DFT results

At the rev-vdW-DF2 level, the band of the bend of NH bonded to two Si (the highest in wavenumber of 3 such; one mode per cell) at the reacting site after the step N-H* + B2H6 → N-B2H5* + H2 on β-Si3N4(0001) with 6.0 NH2 and 6.0 NH per nm² (1.5 nm² cell) (remark: such values missed their lab check in r2SCAN+rVV10; the product may have lower forms) shows a harmonic normal-mode frequency of 1208 1/cm.